First-principles data

According to HSE06, orthorhombic SrRa3Po4 (Cmmm) has a calculated least direct gap of 2.17 eV, a calculated band gap with spin-orbit coupling of 1.36 eV and a calculated least direct gap with spin-orbit coupling of 1.36 eV.
At the HSE06 level, monoclinic monocalcium aluminate (CaAl2O4) (P2_1/m) shows a calculated least direct gap of 6.89 eV and a calculated band gap with spin-orbit coupling of 6.89 eV.
At the r²SCAN+U level, trigonal NiBa2F6 (P-3m1) shows a calculated least direct gap of 5.46 eV.
According to HSE06, monoclinic GdKRb2I6 (C2) has a calculated least direct gap of 4.33 eV and a calculated band gap with spin-orbit coupling of 3.78 eV.